DFT results

We ran DFT (PBEsol) on Ge_Ga (site 3 of 5) in InGa5P6 [No. 156] (1 of 15 replaced) (remark: doubtful) and found that its net spin moment of the cell is 0.247 μB and its largest spin moment on one atom is 0.034 μB.